Simulation summary

GaIr4TiZn2 (P4/mmm, No. 123) by r2SCAN → G 112 GPa, modulus of elasticity 291 GPa, Poisson's coefficient ν 0.30, ρ_calc 15.3 g cm⁻³, bulk modulus 247 GPa, Ranganathan–Ostoja-Starzewski anisotropy index 0.18
GaMg2P2Ru5 (P4/mbm, No. 127) by r2SCAN → stiffness matrix element C11 284 GPa, stiffness matrix element C12 133 GPa, stiffness matrix element C13 129 GPa, stiffness matrix element C33 368 GPa, stiffness matrix element C44 99.5 GPa, stiffness matrix element C66 95.5 GPa
Ir3Ni (I4/mmm, No. 139) by r2SCAN → ⟨μ_spin(Ni)⟩ including induced moments 1.25 Bohr magnetons
Ba4AsPBr2 (P2/m) by r2SCAN+rVV10 → mean atomic volume 37.5 Å³ per atom
Cs3F6Y (I4/mmm, No. 139) by r2SCAN → in-plane (ab) hole effective mass 1.6 m_e
ClPmS (P21/c, No. 14) by r2SCAN+rVV10 → mean atoms-in-molecules (AIM) basin volume for Pm 18.2 Å3, mean atoms-in-molecules (AIM) basin volume for S 29.9 Å3, mean atoms-in-molecules (AIM) basin volume for Cl 30.7 Å3
Ca5Pd (Pmma) by r2SCAN → number of electrons in occupied 4d states per Pd atom 9.7, occupied Pd 4d band centre relative to EF -3.01 eV
(NH4)2Fe(SO4)2·6H2O (P21/c, No. 14) by r2SCAN+U+rVV10 → ⟨μ_spin(Fe)⟩ including induced moments 4 Bohr magnetons
NiSc (Pnma, No. 62) by r2SCAN → shortest Ni–Ni bond length 2.53 Å, nearest-neighbour bond length d(Sc–Ni) 2.63 Å
La2MgIn9 (P4/mmm) by r2SCAN → stiffness matrix element C11 75.7 GPa, stiffness matrix element C12 37.3 GPa, stiffness matrix element C13 42.3 GPa, stiffness matrix element C33 68.8 GPa, stiffness matrix element C44 33.9 GPa, stiffness matrix element C66 25.5 GPa
Ag2AsBiS4 (Imma, No. 74) by r2SCAN → energy above hull (E_hull) 91 meV/atom, crystal binding energy relative to isolated atoms 3.00 eV/atom, ρ_calc 6.29 g cm⁻³, formation energy with SOC -0.120 eV/atom
As2O6PaRb (R-3, No. 148) by r2SCAN → mean atomic volume 18.1 Å³ per atom
CsNa2YCl6 (R3) by r2SCAN+rVV10 shifted to the HSE06 gap → long-wavelength index of refraction 1.65, clamped-ion dielectric permittivity ε(∞) 2.71, index of refraction at 589 nm 1.67, long-wavelength birefringence 0.001, 589 nm birefringence 0.001, Abbe number (νd) 44
AlCa2F8 (C2/m, No. 12) by r2SCAN → effective mass mn* for electrons 22° away from [101] 3.9 m_e
Ir2Sc3 (P-3m1, No. 164) by r2SCAN → imaginary part of the interband dielectric function at 0.5 eV 45, imaginary part of the interband dielectric function at 0.75 eV 32, imaginary part of the interband dielectric function at 1 eV 20, imaginary part of the interband dielectric function at 1.25 eV 12, imaginary part of the interband dielectric function at 1.5 eV 8.7, imaginary part of the interband dielectric function at 2 eV 21
CoO6Si2Zn (Pbca, No. 61) by r2SCAN+U shifted to the HSE06 gap → a-axis refractive index at 589 nm 1.76, nb(589 nm) 1.76, RI at 589 nm (along c) 1.75
C8H6Br4 (P21/c, No. 14) by r2SCAN+rVV10 shifted to the HSE06 gap → threshold energy for direct absorption of 1 per micrometer 4.16 eV, theoretical E_onset − Eg 0.06 eV, threshold energy for direct absorption of 10 per micrometer 4.22 eV, direct absorption coefficient at 589 nm 0.00 per μm, photovoltaic efficiency limit of a 0.5 μm film from direct optical transitions 0.0 %
O6OsTaTl (Cm, No. 8) by r2SCAN shifted to the HSE06 gap → long-wavelength index of refraction 3.02, clamped-ion dielectric permittivity ε(∞) 9.11, index of refraction at 589 nm 2.18, long-wavelength birefringence 0.866, 589 nm birefringence 0.623, threshold energy for direct absorption of 1 per micrometer 0.99 eV
BaPt4Si4 (I4/m, No. 87) by r2SCAN → imaginary part of the interband dielectric function at 0.5 eV 21, imaginary part of the interband dielectric function at 0.75 eV 17, imaginary part of the interband dielectric function at 1 eV 13, imaginary part of the interband dielectric function at 1.25 eV 10, imaginary part of the interband dielectric function at 1.5 eV 11, imaginary part of the interband dielectric function at 2 eV 11
Au2RhSr8 (C2/m, No. 12) by r2SCAN → mean atoms-in-molecules (AIM) basin volume for Sr 32.8 Å3, mean atoms-in-molecules (AIM) basin volume for Rh 65.2 Å3, mean atoms-in-molecules (AIM) basin volume for Au 62.9 Å3
LiNi4Pa (F-43m, No. 216) by r2SCAN → plasma frequency 1.37 eV, square root of the mean-square Fermi velocity 2.01 ×10⁵ m/s, ρλ 55.6 ×10⁻¹⁶ Ω m²
KAmS2 (R-3m) by r2SCAN+rVV10 → formation energy -1.90 eV/atom
carbon disulphide (CS2) (Cmce, No. 64) by r2SCAN+rVV10 shifted to the HSE06 gap → long-wavelength index of refraction 2.11, clamped-ion dielectric permittivity ε(∞) 4.44, index of refraction at 589 nm 2.24, long-wavelength birefringence 0.706, 589 nm birefringence 0.864, Abbe number (νd) 11
Ni-MOF-74 (C8H2Ni2O6) by r2SCAN+rVV10 → electron effective mass me* along the c direction 36 m_e
V3W3B4 (Amm2) by r2SCAN → ε1 at 633 nm 2.2, ε2 at 633 nm 28
AcB3H12 (Fm-3c, No. 226) by r2SCAN → average partial charge on actinium by Bader partitioning 2.25 e, average partial charge on boron by Bader partitioning 1.80 e, average partial charge on hydrogen by Bader partitioning -0.64 e
Ag5Cl12Hg (P-1, No. 2) by r2SCAN+rVV10 shifted to the HSE06 gap → n(589 nm) at 31° from the b axis 1.52, refractive index at 589 nm for light polarized at 38° to a 2.29, n at 589 nm along the indicatrix axis 43° from the crystallographic c axis 2.43
Al2CCoTa3 (Fd-3m, No. 227) by r2SCAN → mean atoms-in-molecules (AIM) basin volume for Ta 14.9 Å3, mean atoms-in-molecules (AIM) basin volume for Co 22.1 Å3, mean atoms-in-molecules (AIM) basin volume for Al 9.0 Å3, mean atoms-in-molecules (AIM) basin volume for C 11.1 Å3
Ca7In10 (R-3m, No. 166) by r2SCAN → imaginary part of the interband dielectric function at 3 eV 11, imaginary part of the interband dielectric function at 5 eV 4.4
Tm3Fe2Ge3 (Cmcm) by r2SCAN → mean atomic volume 18.8 Å³ per atom
AlLiRa2S4 (P21/m, No. 11) by r2SCAN+rVV10 → average partial charge on lithium by Bader partitioning 0.89 e, average partial charge on radium by Bader partitioning 1.53 e, average partial charge on aluminum by Bader partitioning 2.34 e, average partial charge on sulfur by Bader partitioning -1.57 e
C6H18B10O2 (P-1, No. 2) by r2SCAN+rVV10 → density of states effective mass for electrons 6.9 m_e, conduction-band effective DOS at 300 K 4.6e+20 cm^-3, CB1–CB2 separation 0.01 eV, DOS effective mass m*_DOS (holes) 18 m_e, effective density of states in the valence band at 300 K 1.9e+21 cm^-3, splitting of the top two valence bands 0.04 eV